DFT results

Q: What does rev-vdW-DF2 give for S in place of one Ni atom 1.6 Å below the Ni/Si-terminated NiSi(010) surface (axes b < a < c) (remark: this method missed its lab check on pure metals; metastable, as the impurity lies over 1 eV lower away from the site)?
A: The substitution energy (S taken from gaseous H2S minus H2, Ni returned to ferromagnetic solid Ni) is 2.40 eV and the segregation energy (from the like site 5.0 Å deep, negative if this site is favored) is -0.69 eV.